Computed values

Calculations on BaRuIrB2 in I-4m2 with r2SCAN yield a shear modulus of 46.5 GPa, an E of 120 GPa, a Poisson coefficient of 0.29, a D_calc of 8.34 g/cm³, a K of 95.1 GPa and a universal anisotropy factor AU of 3.1.
Calculations on ScMg5Pd4 in P4/mmm with r2SCAN yield a shear modulus of 31.5 GPa, an E of 83.9 GPa, a Poisson coefficient of 0.33, a D_calc of 5.72 g/cm³, a K of 82.7 GPa and a universal anisotropy factor AU of 3.0.
With r2SCAN, we obtain for Mn4Co11Ga5 in R-3m a shear modulus of 98.2 GPa, an E of 250 GPa, a Poisson coefficient of 0.27, a D_calc of 8.73 g/cm³, a K of 183 GPa and a universal anisotropy factor AU of 1.4.
With r2SCAN, we obtain for MgIrPdAl in F-43m a shear modulus of 54.8 GPa, an E of 149 GPa, a Poisson coefficient of 0.35, a D_calc of 10.2 g/cm³, a K of 171 GPa and a universal anisotropy factor AU of 3.3.